Calculations on an In atom (bonded to 6 O; 3.20 Å from the defect) at an O vacancy with one H 4.0 Å away (charge +1; as H on metal; the missing O was bonded to 1 In and 2 Zn; the metals nearest to the vacant site are Zn at 1.8 Å, In at 2.2 Å, Zn at 2.3 Å, In at 2.8 Å and Ga at 3.1 Å) in amorphous InGaZnO4 (cooled at 270 K/ps) with r2SCAN (remark: such values missed their lab check, which had only other elements; a learned potential made the glass; includes a lasting rearrangement of the glass) yield a ¹¹⁵In quadrupole coupling C_Q (eQV_zz/h) of -111 MHz and an EFG tensor asymmetry of 0.79.
Calculations on an In atom (bonded to 5 O; to 6 O without the defect; 2.63 Å from the defect) at an O vacancy holding two H (charge 0; as two H on metals; the missing O was bonded to 4 In; nearest metals In at 1.9 Å, In at 2.1 Å, In at 2.4 Å, In at 2.6 Å and In at 3.4 Å) in amorphous indium-zinc oxide (2:1 In:Zn) with HSE06 on r²SCAN geometries (remark: such values missed their lab check, which had only other elements; a learned potential made the glass; the sign means little, as η is near 1) yield a ¹¹⁵In quadrupole coupling C_Q (eQV_zz/h) of 209 MHz.
With r²SCAN with semicore states, we obtain for an In atom (bonded to 5 O at 2.06 to 2.18 Å) in amorphous indium-gallium oxide (1:5 In:Ga) (defect-free, quenched sample 3) (remark: such values missed their lab check, which had only other elements; a learned potential made the glass) a ¹¹⁵In quadrupole coupling C_Q (eQV_zz/h) of 284 MHz.
With LAK on r²SCAN geometries, we obtain for an In atom (with a share of the trapped electrons; neighbours O at 2.10, 2.10 and 2.14 Å; nearest metal Ga at 2.54 Å; 4.96 Å from the defect) at interstitial H (charge -1; as a hydroxyl; nearest metals Ga at 2.4 Å, Ga at 2.4 Å, Ga at 2.5 Å, In at 2.6 Å and Ga at 3.1 Å) in amorphous In-Ga oxide (In:Ga = 1:2) (remark: such values missed their lab check, which had only other elements; a learned potential made the glass; metals trap two of the electrons, and in HSE06 such forms are almost never as stable as charge +1; includes a lasting rearrangement of the glass) a ¹¹⁵In quadrupole coupling C_Q (eQV_zz/h) of -330 MHz and an EFG tensor asymmetry of 0.72.
Calculations on an In atom (with a share of the trapped electrons; neighbours O at 2.06, 2.24, 2.24 and 2.38 Å; nearest metal In at 3.19 Å; 3.72 Å from the defect) at interstitial H (charge -1; as a hydroxyl; nearest metals In at 2.6 Å, In at 2.7 Å, In at 2.7 Å, In at 2.8 Å and In at 2.9 Å) in In₂O₃ in the amorphous phase with LAK on r²SCAN geometries (remark: such values missed their lab check, which had only other elements; a learned potential made the glass; it may ionize in a larger cell; metals trap two of the electrons, and in HSE06 such forms are almost never as stable as charge +1; includes a lasting rearrangement of the glass) yield a ¹¹⁵In quadrupole coupling C_Q (eQV_zz/h) of -304 MHz and an EFG tensor asymmetry of 0.33.
Calculations on an In atom (bonded to 6 O; 3.44 Å from the defect) at interstitial H (charge +1; as a hydroxyl; nearest metals Ga at 2.3 Å, In at 2.7 Å, In at 2.7 Å, In at 2.9 Å and In at 2.9 Å) in amorphous In-Ga-Zn-O (In:Ga:Zn = 3:1:2) with HSE06 on r²SCAN geometries (remark: such values missed their lab check, which had only other elements; a learned potential made the glass; includes a lasting rearrangement of the glass) yield a ¹¹⁵In quadrupole coupling C_Q (eQV_zz/h) of -195 MHz.
With HSE06 on r²SCAN geometries, we obtain for an In atom (bonded to 6 O; 3.64 Å from the defect) at interstitial H (charge -1; as H on metal; nearest metals Ga at 1.7 Å, In at 2.1 Å, In at 2.1 Å, In at 2.9 Å and Ga at 3.2 Å) in amorphous In-Ga-Zn-O (In:Ga:Zn = 3:2:1) (remark: such values missed their lab check, which had only other elements; a learned potential made the glass; usually not the lowest form at this charge) a ¹¹⁵In quadrupole coupling C_Q (eQV_zz/h) of -226 MHz.
With LAK on r²SCAN geometries, we obtain for an In atom (bonded to 6 O; 3.88 Å from the defect) at an O vacancy (charge 0; the missing O was bonded to 1 In and 2 Ga; nearest metals In at 1.5 Å, Ga at 1.9 Å, In at 3.2 Å, Ga at 3.2 Å and Ga at 3.4 Å) in amorphous indium-gallium oxide (2:1 In:Ga) (remark: such values missed their lab check, which had only other elements; a learned potential made the glass; includes a lasting rearrangement of the glass) a ¹¹⁵In quadrupole coupling C_Q (eQV_zz/h) of 329 MHz.
With LAK on r²SCAN geometries, we obtain for an In atom (with a share of the trapped electrons; neighbours O at 2.18, 2.19, 2.28, 2.31 and 2.52 Å; nearest metal In at 2.91 Å; 1.89 Å from the defect) at an O vacancy with one H 2.5 Å away (charge -1; as H on metal; the missing O was bonded to 2 In, 1 Ga and 1 Zn; the metals nearest to the vacant site are In at 1.8 Å, In at 1.9 Å, In at 2.7 Å, In at 3.3 Å and Ga at 3.6 Å) in amorphous In-Ga-Zn-O (In:Ga:Zn = 5:1:3) (remark: such values missed their lab check, which had only other elements; a learned potential made the glass; it may ionize in a larger cell; metals trap two of the electrons, and in HSE06 such forms are almost never as stable as charge +1; the sign means little, as η is near 1) a ¹¹⁵In quadrupole coupling C_Q (eQV_zz/h) of -250 MHz and an EFG tensor asymmetry of 0.87.
With HSE06 on r²SCAN geometries, we obtain for an In atom (bonded to 5 O and 1 H; to 5 O without the defect; 1.86 Å from the defect) at an O vacancy holding two H (charge 0; as two H on metals; the missing O was bonded to 4 Zn; nearest metals Zn at 1.9 Å, Zn at 1.9 Å, Zn at 1.9 Å, Zn at 2.2 Å and Ga at 3.5 Å) in amorphous In-Ga-Zn-O (In:Ga:Zn = 5:1:6) (remark: such values missed their lab check, which had only other elements; a learned potential made the glass) a ¹¹⁵In quadrupole coupling C_Q (eQV_zz/h) of -236 MHz.
Calculations on an In atom (bonded to 6 O; 3.56 Å from the defect) at an O vacancy holding one H (charge -1; as H on metal; the missing O was bonded to 4 Zn; nearest metals Zn at 1.7 Å, Zn at 1.7 Å, Zn at 1.9 Å, Zn at 2.3 Å and Zn at 3.2 Å) in amorphous indium-zinc oxide (1:2 In:Zn) with HSE06 on r²SCAN geometries (remark: such values missed their lab check, which had only other elements; a learned potential made the glass; it may ionize in a larger cell; metals trap two of the electrons, and in HSE06 such forms are almost never as stable as charge +1) yield a ¹¹⁵In quadrupole coupling C_Q (eQV_zz/h) of 281 MHz.
With LAK on r²SCAN geometries, we obtain for an In atom (bonded to 5 O; 3.74 Å from the defect) at an O vacancy (charge +2; the missing O was bonded to 2 In, 1 Ga and 1 Zn; nearest metals In at 2.3 Å, In at 2.6 Å, Zn at 2.7 Å, Ga at 2.7 Å and In at 3.4 Å) in amorphous In-Ga-Zn-O (In:Ga:Zn = 2:3:1) (remark: such values missed their lab check, which had only other elements; a learned potential made the glass) a ¹¹⁵In quadrupole coupling C_Q (eQV_zz/h) of 210 MHz.